compound; symmetry; system; functional; remark; result
La3Pt2NiZnSn2; Amm2; (010) surface, 19.4 Å film; r2SCAN; -; work function φ 2.60 eV
Ba3MgY3Se8; No. 166; substitutional tellurium on the selenium site (TeSe) (6-fold site), site fraction 1/16; r²SCAN+SOC; doubtful: it includes the strain energy of another functional's geometry; ΔE_sub 1.20 eV
La3RhAl3Ge2; P31m; neutral Ge vacancy, 27-atom cell; r²SCAN+SOC; -; density of states N(E) averaged over approximately E_F ± 0.4 eV 0.491 states/eV per atom
LaYCu2S2Te2; No. 7; -; vdW-DF3-opt1; -; m_e* 0.35 m0